Computed values

crystal, space group, system, method, remark, result
lithium gold carbide (LiAuC₂), P-6m2, "(11-20) slab, slab thickness = 9.4 Å", r2SCAN, -, conduction band minimum below the vacuum level 4.56 eV
Sr₃SiO₅, I4/mcm, "K atom occupying a Sr lattice site (K_Sr) (8-fold site), 1-in-12 replacement", r2SCAN, -, calculated largest gap near E_F 4.754 eV; calculated electronic gap between occupied and empty levels 0.000 eV
hafnium titanium platinum selenide (HfTiPt₂Se₈), -, two-dimensional structure, r2SCAN, -, calculated largest gap near E_F 0.968 eV; calculated electronic gap between occupied and empty levels 0.968 eV
strontium gallium aluminum sulfide (SrGaAlS₄), P4/nbm, "Hg atom occupying an Al lattice site (Hg_Al), 1-in-4 replacement", M05-2X, -, calculated largest gap near E_F 3.956 eV; calculated electronic gap between occupied and empty levels 0.000 eV; net spin magnetic moment per cell 1 Bohr magnetons; largest atomic spin magnetic moment 0.153 Bohr magnetons
Cd₄S₃Te, Pm, "Tl atom occupying a Cd lattice site (Tl_Cd) (site 2 of 4), 1-in-16 replacement", PBEsol+D3(BJ), -, calculated largest gap near E_F 0.575 eV; calculated electronic gap between occupied and empty levels 0.000 eV
magnesium zinc hafnium oxide (MgZnHfO₄), Imma, "P atom occupying an O lattice site (P_O) (next to 2 Hf, 1 Mg and 1 Zn), 1-in-16 replacement", PBEsol, -, net spin magnetic moment per cell 1 Bohr magnetons; largest atomic spin magnetic moment 0.363 Bohr magnetons
Mg5Ni, P-62m, "Sn substituting for Mg (next to 10 Mg and 2 Ni), 1 in 30", PET-OMat-S (machine-learned potential), -, substitutional energy -0.55 eV
strontium lanthanum telluride (Sr₂LaTe₃), P-3m1, -, MVS, -, DOS within ~0.2 eV of E_F 0.351 states/eV per atom
In5Ga3Te4Se4, Cm, "sheet, 1 layer", r2SCAN+D3(BJ)-ATM, -, calculated minimum direct band gap 1.239 eV
(110) intermetallic Ti₅Ru₄Ga surface, P4/mmm, slab thickness = 6.5 Å, r2SCAN, -, surface formation energy 2.43 J/m^2
manganese iron silicide (MnFe₃Si₄), R3, "Co atom occupying a Fe lattice site (Co_Fe), 1-in-12 replacement", MACE-MPA-0 (machine-learned potential), -, substitutional energy -0.28 eV
VHfTaC3, I4mm, "(110) surface, 8.8 Å film", HSE06, -, DOS within ~0.2 eV of E_F 0.284 states/eV per atom
TaVMoC2, R3m, "(11-20) surface, 9.1 Å film", PBEsol, -, surface formation energy 3.38 J/m^2
yttrium palladium platinum silicide (Y₂Pd₂Pt₄Si), C2/m, -, SOGGA11, doubtful: it includes the strain energy of another functional's geometry, formation energy referenced to the R-3m phases of Y₂Pt₆Si and Y₂Pd₆Si -15.91 meV/atom
intermetallic HfNi₁₂Al₃, P4/mmm, "Ag atom occupying a Ni lattice site (Ag_Ni) (site 3 of 5), with 8.33% silver", PBEsol, -, lattice parameter a 3.644 Å; length of lattice vector c 14.09 Å; average bond length at the dopant site (12 nearest neighbors) 2.590 Å; change in cell volume per atom 3.574 %
Zn₅HgSe₄Te₂, P31m, -, PBEsol, -, harmonic average of the effective mass of holes over crystal directions 0.179 mₑ; formation energy referenced to the P31m phases of Hg₃Se₂Te and Zn₃Se₂Te 3.209 meV/atom
YbHCl, P4/nmm, -, HSE06, -, arithmetic mean of the Voigt and Reuss shear moduli 26.36 GPa; Young's modulus E in the Hill approximation 65.38 GPa; C11 93.03 GPa; C12 23.52 GPa; C13 32.64 GPa; C33 40.89 GPa
cesium rhenium oxide (Cs₃ReO₄), Imm2, "Se atom occupying an O lattice site (Se_O) (5-fold site), 1-in-16 replacement", DD-r2SCANH, -, calculated largest gap near E_F 3.747 eV; calculated electronic gap between occupied and empty levels 3.747 eV
Sn₃Ge₅SeTe₇, P1, "neutral vacancy on the Sn sublattice (V_Sn) (site 1 of 3), simulation box of 32 atoms", PBEsol, -, mean radial shift ⟨Δr⟩ of the defect's first neighbours (negative if inward) -0.061 Å; maximum atomic displacement in the host lattice 0.500 Å
β-MoB₂, -, "Fe atom occupying a Mo lattice site (Fe_Mo), 1-in-8 replacement", PET-OMat-S (machine-learned potential), -, substitutional energy 1.30 eV
MoVS3Se, Pmm2, "neutral Cu interstitial, 24-atom cell", LDA, -, DOS within ~0.4 eV of E_F 0.440 states/eV per atom
ruthenium oxide (RuO₂), P4₂/mnm, "Co atom occupying a Ru lattice site (Co_Ru), with 25% cobalt", HSE06, -, DOS within ~0.4 eV of E_F 0.248 states/eV per atom
intermetallic PdAuSn, I4mm, "Cu atom occupying an Au lattice site (Cu_Au), 1-in-9 replacement", HSE06, -, DOS within ~0.4 eV of E_F 0.299 states/eV per atom
intermetallic MnFe₂Co, -, "(11-20)-oriented slab, about 7 Å thick, with rhenium in place of the outermost manganese", MS-B86bl, doubtful, magnetic moment 1.12 μ_B/atom